Simulation summary

- monoclinic V6C5 [C2/m], neutral carbon vacancy defect (site 1 of 3), 33-site supercell, μ_C at the C-rich limit: DFT-PBEsol formation energy 1.56 eV
- TaAl2C2 [P63/mmc], neutral boron interstitial defect, 40-atom host supercell, chemical potentials taken from the elemental phases: DFT-PBEsol formation energy 1.68 eV